## H₂O₂ on the fully Si–H terminated 4H-SiC(0001) surface, coverage 1.02 per nm², reacted: split into OH (with H from the surface, on Si) and OH2 (unbound), 1 O-O and 1 O-H bonds opened and 1 O-H bond formed
RPBE-D3//r2SCAN+rVV10 results
remark: not checked against measurements; other products may be lower
reaction energy for chemisorption from the gas, with reaction at the surface (negative = exothermic): -4.55 eV

## β-Ga₂O₃, nickel dopant on a gallium site, charge 0, spin 1/2, on the Ga site with 6 O at a mean 2.00 Å, about C1 symmetry, nucleus: Ni with 6 O at 1.89 to 2.12 Å, part of the defect and with the most spin
HSE06 hybrid DFT results
remark: transition-metal guests' couplings missed their lab check; much of the isotropic part may be the PAW potential's error; the orbital term is left out, and may be large
isotropic component of the nickel-61 hyperfine tensor: 57.2 MHz

## amorphous In-Ga-Zn-O (In:Ga:Zn = 1:2:1), Ga atom (bonded to 4 O; 2.54 Å from the defect) at interstitial H (charge +1; as a hydroxyl; nearest metals In at 2.5 Å, Ga at 2.5 Å, In at 2.6 Å, Ga at 3.0 Å and Ga at 3.0 Å)
r2SCAN meta-GGA results
remark: not checked against measurements; a learned potential made the glass; includes a lasting rearrangement of the glass; without the cell's charged background, about 0.2 eV higher per unit of positive charge; with the core hole its sign may differ
initial-state Ga 1s binding energy relative to the average for gallium in the defect-free film: 0.25 eV
Ga 1s BE shift (initial state only, same atom, defective minus pristine): 0.09 eV

## interstitial Cd in a-SiCN:H with 39 at.% H, mean over cells' lowest sites
HSE06 on r2SCAN geometries results
remark: not checked against measurements; the glass is a bond-switching model
E(2+/0) - E_VBM: 1.21 eV

## O at an interstitial site in amorphous InGaZnO₄ formed by cooling at 270 K/ps, at a site where it rests at charge 0 as a peroxide ion, with O bonded to Ga at 2.05 Å, and O bonded to Zn at 1.98 Å, In at 2.28 Å, In at 2.29 Å, Fermi level at the conduction band minimum, against ½O2
r2SCAN meta-GGA results
remark: a learned potential made the glass; not checked against measurements, and a related check on crystals missed; one site in one model; includes a lasting rearrangement of the glass
E_form, charge state -2: -0.90 eV

## reactant-side complex on the gas-phase abstraction pathway from IrCl₃ + H to IrCl₂ + HCl, quartet
ωB97X-D3(BJ) results
iridium–chlorine distance for the bond that the reaction cleaves: 2.20 Å
iridium-chlorine bond order from Mayer analysis for the bond that the reaction breaks: 1.13
H–Cl distance (bond formed in the reaction): 2.59 Å
H–Cl Mayer BO (bond made in the reaction): 0.04

## alpha-Al2O3 (space group R-3c), Hf on Al's site, neutral, 1 unpaired electron
r2SCAN meta-GGA results
Hf off-centering distance d_off: 0.17 Å

## unsupported (011) nanosheet comprising 7 cationic layers of orthorhombic Pca21-HfO₂, polar axis c, bare
r2SCAN+rVV10 results
remark: not checked against measurements; it may have no barrier to the lower form; only metastable
average metal–oxygen bond distance for O bonded to 2 cations at the positively poled surface: 2.00 Å
average Bader charge of 2-fold coordinated O on the positive polar surface: -1.29 e
average metal–oxygen bond distance for O bonded to 3 cations at the positively poled surface: 2.13 Å
average Bader charge of 3-fold coordinated O on the positive polar surface: -1.32 e

## gaseous MnF3
ωB97M-V//PBE0-D3(BJ) results
multiplicity (2S + 1) of the ground state: 5

## Ge, aluminum at a substitutional site, charge -1
DFT (PBEsol) results
remark: the host's gap nearly or wholly closes in this functional
Al–Ge stretching force constant for the 4 nearest Ge neighbors: 6.9 eV/Å²

## clean W(110), reaction [CH2O]* + Mo(cht)(CO)3 → [CH2O]Mo(cht)(CO)2* + CO (Mo(cht)(CO)3 = tricarbonyl(cycloheptatriene)molybdenum) at a full inhibitor layer of trimethoxy(propyl)silane (bound by Si(nPr)(OMe)3 → SiC5H13O2* + CH2O* + ½ H2; 2.0 per nm²), 1.48 nm² cell
r2SCAN+rVV10 results
remark: not checked against measurements; the separated products may be too high
ΔEr for non-interacting reactants going to non-interacting products: 1.33 eV

## gaseous In(hmds)⁺, doublet, cation of: (bis(trimethylsilyl)amido)indium
ωB97X-D3(BJ) results
d(In–N): 2.361 Å

## gaseous Si(NMe2)2, name: bis(dimethylamido)silicon
r2SCAN-D4//ωB97X-D3(BJ) results
remark: not checked against measurements
vertical ionization energy: 7.37 eV
adiabatic ionisation energy: 7.23 eV

## CoH* + * → Co* + H* on Si-terminated CoSi₂(111), with * a surface site
optB88-vdW//rev-vdW-DF2 results
remark: the same calculation in rev-vdW-DF2 missed its lab check
ETS − EIS, with the adsorbed reactant as initial state: 0.18 eV

## isolated neutral La–Lu atom pair, lowest electronic state found, classical scattering by the repulsive part of the potential, by centre-of-mass energy
scalar-relativistic MP2 results
remark: not checked against measurements; far from CCSD(T), as second order isn't enough
cross section for momentum transfer at an energy of 100 eV: 5.58 Å²
cross section for momentum transfer at an energy of 300 eV: 3.63 Å²
cross section for momentum transfer at an energy of 1000 eV: 2.09 Å²

## gaseous SnBrI2, name: bromodiiodotin
binary-encounter-Bethe (BEB) theory on Hartree-Fock orbitals with an ωB97M-V threshold results
remark: not checked against measurements
maximum total electron ionization cross section σ_max: 17.9 Å²
position of the maximum in the electron ionisation cross-section: 55 eV

## cubic Mo₃Si (space group #223), suspended (110)-oriented film, 0.43 nm in thickness,, 5 atomic layers, both faces Si-terminated
r2SCAN meta-GGA results
remark: not checked against measurements
per-atom excess energy E_exc vs. bulk (0 K, extra atoms vs. diamond Si): 0.688 eV/atom
E_excess/A_nominal at 0 K (surplus atoms vs. diamond Si): 1.63 J/m^2

## Cl-elimination step SiClN(C(CH₃)(NCH₃))(CH₃)(ad) → SiN(C(CH₃)(NCH₃))(CH₃)(ad) + Cl(ad) on the Ni/Si termination of NiSi(111)
optB88-vdW//rev-vdW-DF2 results
remark: not checked against measurements
reaction energy E_rxn, non-interacting separate adsorbates: -0.77 eV

## disordered RuO2 layer on Ru(0001), with 3.8 OH per nm² (a model of ruthenium's native oxide), tetrakis(dimethylamido)hafnium adsorbed on a full inhibitor layer of aniline (bound by aniline + OH* → C6H6N* + H2O; 3.8 per nm²), less one molecule per cell,, 1.57 nm² cell, gas at 10 Pa
transition-state theory on rev-vdW-DF2//r2SCAN+rVV10 results
remark: not checked against measurements; its electronic state is in doubt; one patch of a glass that a learned potential made; with estimated vibrations
log10 of the equilibrium fractional coverage of the molecular (non-dissociated) precursor state at 250 °C, ignoring its reactions: -8.2

## amorphous indium-gallium oxide (2:1 In:Ga), In atom (neighbours O at 2.09, 2.10, 2.12, 2.16 and 2.24 Å; nearest metal In at 3.16 Å; 5.02 Å from the defect) at an O vacancy holding one H (charge 0; as H on metal; the missing O was bonded to 2 In and 1 Ga; nearest metals In at 1.9 Å, In at 2.0 Å, Ga at 2.7 Å, In at 3.4 Å and In at 3.6 Å)
HSE06 on r2SCAN geometries results
remark: not checked against measurements; a learned potential made the glass; it may ionize in a larger cell; this method's Ga and In couplings were 30 to 70% too small in two measured radicals; the isotropic part lacks core polarization; this form is never the stable one in HSE06
isotropic ¹¹⁵In HFCC: 112 MHz
¹¹⁵In hyperfine interaction along the principal axis of weakest coupling: 108 MHz
¹¹⁵In hyperfine coupling tensor principal component (intermediate in magnitude): 109 MHz
principal value of A(¹¹⁵In) with the largest magnitude: 119 MHz

## initially bare TiN(111), ending in Ti, after replacing 3.2 N per nm² by 3 Cl each, 0.93 nm² cell
r2SCAN+rVV10 results
remark: r2SCAN+rVV10's magnetism here may be an artefact
mean net atomic charge (Bader) before modification, surface Ti that gains 2 added Cl neighbors: 1.04 e
final-state mean Bader charge of surface titanium bonded to 2 added Cl: 1.29 e
avg. Ti-N back bond length, surface before modification, intact bonds, surface Ti with 2 added Cl: 2.059 Å
average length of the unbroken Ti–N back bonds after surface modification, for surface Ti atoms with 2 added Cl attached: 2.046 Å

## the reaction MoH2Cp2* → MoHCp2* + H* on Si-terminated tetragonal MoSi2(112)
r2SCAN+rVV10//rev-vdW-DF2 results
remark: the same calculation in rev-vdW-DF2 missed its lab check
ETS − EIS, with the adsorbed reactant as initial state: 0.40 eV
energy of the activated complex relative to the reactant in the gas phase: -1.05 eV

## wurtzite GaN (space group P63mc), Ge on Ga's site next to a vacancy of Ga, charge 0, spin 1, about C1 symmetry, nucleus: Ga with 4 N at 1.92 to 1.95 Å, 1.92 Å from the atom with the most spin, the lower in isotropic coupling's size of 2 such
HSE06 hybrid DFT results
remark: the isotropic part lacks core polarization
⁶⁹Ga A-tensor eigenvalue of least magnitude: -50.4 MHz
middle principal value of A(⁶⁹Ga) by magnitude: -51.5 MHz
⁶⁹Ga principal hyperfine coupling constant (largest in magnitude): -52.2 MHz

## clean Cu(111), tricarbonyl(cycloheptatriene)molybdenum adsorbed, 0.88 nm² cell, gas at 10 Pa
transition-state theory on optB88-vdW//r2SCAN+rVV10 results
remark: not checked against measurements; the adsorbed molecule has a nearly broken bond
log10 of the equilibrium fractional coverage of the molecular (non-dissociated) precursor state at 250 °C, ignoring its reactions: -6.1